Computed values

Compound; Case; Functional; Remark; Atoms-in-molecules (AIM) Bader charge of Hf [e]; Overall QTAIM (Bader) charge of the ligands [e]; Outward displacement of the Hf atom [Å]; Minimum Hf-surface bond length [Å]; Number of bonds still linking the Hf atom to the surface
fluorinated m-HfO2(-111) with 18.3 F/nm²; "top Hf atom (originally bonded to 6 F; already out on the surface, 6.3 Å from its lattice site) carrying 3 SCH3 (the surface has 3 F fewer), reconstructed surface, 1.31 nm² cell"; r²SCAN+rVV10; "includes a rearrangement of the surface; the surface has many rebuilt forms, and lower ones may exist; the surface is metastable, as it has a lower form"; 2.49; -1.40; -0.16; 2.21; 2